We ran r2SCAN+U+rVV10 on CrC3O6 [Cmcm, orthorhombic] and found that its volume is 16.0 Å³/atom.